Crystal & Symmetry & Case & Theory & Remark & Result & experiment \\
\hline
cubic GeSb & Fm-3m, cubic & (001) slab, 8.6 Å film & optB88-vdW & - & density of states N(E) averaged over approximately E_F ± 0.2 eV 0.512 states/eV per atom & - \\
tetragonal ZnIn2 intermetallic & I4/mcm, tetragonal & - & DFT (PBEsol) & - & density of states N(E) averaged over approximately E_F ± 0.2 eV 0.398 states/eV per atom & - \\
Li3Ga2 & R-3m & (0001) surface, 4.6 Å film & r2SCAN meta-GGA & - & vacuum work function 2.77 eV & - \\
chalcopyrite ZnGeP2 & I-42d & - & DFT (PBEsol) & - & cell length a 5.432 angstrom; lattice constant c 10.69 angstrom & a = 5.465, c = 10.771 Å (chalcopyrite, 298 K) \\
layered LiMoO2 & R-3m, rhombohedral & (11-20) slab, 4.1 Å film & DFT-LDA & - & density of states N(E) averaged over approximately E_F ± 0.2 eV 0.491 states/eV per atom & - \\
Ni9Al2Ge & P-3m1 & (0001) surface, 12.2 Å film & r2SCAN meta-GGA & - & net magnetic moment μ 0.22 μ_B/atom & - \\
rhombohedral ordered AlP0.5As0.5 & R3m, rhombohedral & - & DFT (PBEsol) & - & c13 42.47 GPa; c33 152.8 GPa; c44 37.23 GPa; polycrystalline Poisson's ratio ν (Hill average) 0.274; H_V (empirical estimate) 6.384 GPa; longitudinal sound speed in the polycrystalline material 6.660 km/s & - \\
2H-SnS2 & P-3m1 & sheet, 1 layer & revPBE+D3(BJ) & - & CBM depth below vacuum 5.40 eV & SnS2 (P-3m1): electron affinity 4.16 eV (single crystal, 300 K, slight surface contamination, possible band bending, XPS and IPES) \\
Cu3Au-type MnNi3 & - & (111) slab, 6.1 Å film & DFT (PBE) & - & vacuum work function 4.69 eV & - \\
monoclinic Ba2Ca2Li3MgZn4 & Pm, monoclinic & - & DFT (PBE) & - & mass per unit volume 3.562 g/cm³; mean nearest-neighbour distance 3.032 angstrom; cell length a 6.056 angstrom; unit cell dimension b 9.561 angstrom; lattice constant c 6.092 angstrom; β (conventional cell) 119.1 degrees & - \\
WC-type NbN & P-6m2, hexagonal & Zr-for-Nb substitution (Zr_Nb), 1 in 18 & DFT (PBEsol) & - & density of states N(E) averaged over approximately E_F ± 0.4 eV 0.186 states/eV per atom & - \\
monoclinic ordered Sn0.25Si0.75 & P2/m, monoclinic & (100) slab, 5.7 Å film, hydrogen-capped & SCAN & - & ionization potential (IP) 4.99 eV & - \\
Li4Ag8ZnGa3 & Pm-3m & - & DFT (PBE) & doubtful: it includes the strain energy of another functional's geometry & energy of mixing ΔE_mix (reference states: LiAg2Ga and LiAg2Zn, both in space group Fm-3m) -1.329 meV/atom & - \\
monoclinic Ga2Al3NP4 & Cm, monoclinic & - & DFT (PBE) & doubtful: it includes the strain energy of another functional's geometry & E_f -0.56 eV per atom & - \\
cubic yttrium scandium fluoride YScF6 & Fm-3m, cubic & Ti-for-Y substitution (Ti_Y), 1 in 4 & r2SCAN meta-GGA & - & substitutional energy 3.41 eV & - \\
rhombohedral CoAg intermetallic & R-3m, rhombohedral & (10-10) slab, 6.3 Å film & DFT (PBE) & - & theoretical band gap 0.00 eV & - \\
2H-MoS2 & P63/mmc, hexagonal & Sc-for-Mo substitution (Sc_Mo), 1 in 8 & PBE+D3(BJ) & doubtful: the moment doesn't fit the electron count, so bands are partly filled on this k-mesh & net μ_spin per cell 1.155 Bohr magnetons; largest atomic spin magnetic moment 0.219 Bohr magnetons & - \\
monoclinic W2Mo3S3Se7 & Cm, monoclinic & 2D sheet, 1 layer & r²SCAN+D3(BJ) & - & theoretical band gap 1.66 eV & - \\
gallium phosphide GaP & - & (110) slab, about 8 Å thick, with N for the outermost P & vdW-DF-C09 & - & CBM depth below vacuum 4.89 eV & - \\
orthorhombic lead zirconium sulfide PbZrS3 & Pnma, orthorhombic & - & PET-OMAD-S+D3(BJ) (machine-learned potential) & - & E_f -1.28 eV per atom & - \\
rhombohedral ordered Zr0.5Ti0.5C & R-3m, rhombohedral & (11-20) slab, 6.4 Å film & DFT (PBEsol) & - & vacuum work function 3.36 eV & - \\
C40 TaSi2 & P6222 & - & r²SCAN+SOC & - & density of states N(E) averaged over approximately E_F ± 0.2 eV 0.338 states/eV per atom & - \\
tetragonal ordered Sc0.75Al0.25N & I4/mmm, tetragonal & In-for-Al substitution (In_Al), 1 in 4 & DFT (PBEsol) & - & substitutional energy 2.59 eV & - \\
cubic LiMg3Ag4 intermetallic & Im-3m, cubic & - & DFT (PBE) & - & mean atomic volume 18.0 Å^3/atom & - \\
chalcopyrite AgInSe2 & I-42d, tetragonal & (110) slab, 10.7 Å film & DFT (PBEsol) & - & theoretical smallest direct gap 0.931 eV & bulk AgInSe2 (chalcopyrite, I-42d): band gap 1.24 eV (direct) \\
trigonal HfPtSe3Te & P3m1, trigonal & under -1% of biaxial strain in the (0001) plane & optB88-vdW & - & density of states N(E) averaged over approximately E_F ± 0.4 eV 0.221 states/eV per atom & - \\
monoclinic Ge2BiSb3Te5Se3 & Cm, monoclinic & - & DFT (PBEsol) & doubtful: the cell and its end members may not have kept one structure & energy of mixing ΔE_mix (reference states: Ge2BiSb3Te8 and Ge2BiSb3Se8, both in space group Cm) 12.95 meV/atom & - \\
wolframite-type ScTaO4 & - & (001) slab, 7.6 Å film & DFT (PBEsol) & - & surface formation energy 1.62 J/m2 & - \\
Ga5AlAs6 & R3 & neutral As-on-Ga antisite (site 3 of 3), 48-atom cell, from the pure elements & DFT-LDA & doubtful: it includes the strain energy of another functional's geometry & defect formation enthalpy ΔH_f 1.71 eV & - \\
orthorhombic tungsten molybdenum silicide W2MoSi6 & C222, orthorhombic & (001) slab, 6.6 Å film & r2SCAN meta-GGA & doubtful: it includes the strain energy of another functional's geometry & surface formation energy 2.15 J/m2 & - \\
trigonal FeNi2Al3 intermetallic & P-3m1, trigonal & - & DFT (PBEsol) & - & mass per unit volume 6.057 g/cm³; mean nearest-neighbour distance 2.447 angstrom; cell length a 4.034 angstrom; lattice constant c 4.944 angstrom; average distance from Fe to its 8 nearest neighbors 2.469 angstrom; average distance from Ni to its 8 nearest neighbors 2.472 angstrom & - \\
tetragonal HfZrSi2O8 & I-4m2, tetragonal & neutral Hf-on-Si antisite defect (Hf_Si) (site 2 of 2), 36-atom cell, from the pure elements & DFT (PBE) & doubtful: it includes the strain energy of another functional's geometry & defect formation enthalpy ΔH_f 1.57 eV & - \\